DFT (PBEsol) gives Ru2Si (P-62m) a density of 9.624 g/cm³, a mean distance to the nearest neighbour of 2.354 Å, a lattice constant a of 6.033 Å, a lattice constant c of 3.781 Å and a mean distance from the Ru site to its first shell of neighbours of 2.628 Å. Experimentally, Ru2Si (Pnma) has a density of 9.749 g/cm³ (X-ray).

PET-OMat-S (machine-learned potential) predicts that Zn4SeS2Te (Cm, No. 8) (+3.6% uniaxial strain along [100]) has a lowest optical phonon at the zone centre (negative if imaginary) of 46.95 cm⁻¹.

PET-OMat-S (machine-learned potential) predicts that Co2NiZnN (P4/mmm, No. 123) has a volume of 10.5 Å³ per atom.

SevenNet-0+D3(BJ) (machine-learned potential) predicts that RbCsS (P4/nmm, No. 129) has a bulk modulus of 16 GPa.

DFT (r2SCAN) gives Pt6Al2B (Fm-3m, No. 225) a density of 15.84 g/cm³, a mean distance to the nearest neighbour of 2.232 Å, a lattice constant a of 8.032 Å and a mean distance from the Pt site to its first shell of neighbours of 2.059 Å.

DFT (PBEsol) gives Sr6SnPbNF (F-43m, No. 216) (remark: without LO-TO splitting) a highest zone-center phonon of 374 cm⁻¹.

DFT (PBEsol) gives HfTaGe (Ima2, No. 46) a bulk modulus of 176 GPa.

DFT (PBEsol) gives Mg2AuN (R3m, No. 160) a density of states within about 0.2 eV of the Fermi level of 0.130 states/eV per atom.